dried a-SiO2 with strained, exposed Si atoms and 1.4 free OH groups per nm², N atom (bonded to 2 C and Sn, and to Si of the surface; one of 2 alike) of intact adsorbed Sn(NMe2)4, coverage 0.69 per nm²
functional: r²SCAN+rVV10
remark: one small patch, and a learned potential made the glass; the surface is metastable, as it has a lower form
minimum N–C bond length: 1.48 Å
N-C bond length (max): 1.49 Å
bond length d(N-Sn): 2.34 Å
adsorbate–surface N–Si bond length: 1.90 Å
Δz above the uppermost heavy atom of the adsorbate-free surface: 0.8 Å

OH/H-terminated Ge(100)-(2×1) (one of each per dimer, all OH on the same side of the dimer row), N atom (in C11H24HfN3; bonded to 2 C and Hf; accepting an H bond from O; one of 2 alike) of reacted HfCp(NMe2)3 (turned into C11H24HfN3 (with H from the slab, on O)), coverage 0.78 per nm²
functional: r²SCAN+rVV10
remark: other products may be lower
minimum N–C bond length: 1.45 Å
N-C bond length (max): 1.46 Å
bond length d(N-Hf): 2.17 Å
H···A distance as acceptor A in O–H···A: 1.77 Å
Δz above the uppermost heavy atom of the adsorbate-free surface: 1.2 Å

OH-terminated AlN(0001) with H2O replacing OH on one in four of the top Al atoms, N atom (in C8H26HfN4; bonded to 2 C and Hf; one of 2 alike) of reacted Hf(NMe2)4 (turned into C8H26HfN4 (with H2 from the slab, on O)), coverage 1.00 per nm²
functional: r²SCAN+rVV10
remark: the slab has an unscreened polarization field; the surface is metastable, as it has a lower form; other products may be lower
minimum N–C bond length: 1.45 Å
N-C bond length (max): 1.46 Å
bond length d(N-Hf): 2.08 Å
Δz above the uppermost heavy atom of the adsorbate-free surface: 4.4 Å

OH/H-terminated Si(100)-(2×1) (one of each per dimer, all OH on the same side of the dimer row), N atom (bonded to 2 C and Al; one of 2 alike) of intact adsorbed Al(NMe2)3, coverage 0.85 per nm²
functional: r²SCAN+rVV10
remark: the surface is metastable, as it has a lower form; at best metastable, as a reacted form is lower
minimum N–C bond length: 1.44 Å
N-C bond length (max): 1.45 Å
bond length d(N-Al): 1.80 Å
Δz above the uppermost heavy atom of the adsorbate-free surface: 2.1 Å

bare wurtzite ZnO(10-10), N atom (in C6H18N3Sn; bonded to 2 C and Sn, and to Zn of the surface; one of 2 alike) of the adsorbed product of the step Sn(NMe2)4 → Sn(NMe2)3* + NMe2*, coverage 0.75 per nm²
functional: r²SCAN+rVV10
remark: the product may have lower forms
minimum N–C bond length: 1.47 Å
N-C bond length (max): 1.48 Å
bond length d(N-Sn): 2.21 Å
adsorbate–surface N–Zn bond length: 2.05 Å
Δz above the uppermost heavy atom of the adsorbate-free surface: 1.7 Å